Simulation summary

| Formula | Symmetry | System | Theory | Remark | Formation enthalpy [eV] |
|---|---|---|---|---|---|
| GeN$_{8}$Si$_{5}$ | Pm, no. 6 | neutral Vac$_{\mathrm{N}}$ defect (site 5 of 8), pure-element reservoirs, 28-atom supercell | LDA | doubtful: it includes the strain energy of another functional's geometry | 5.21 |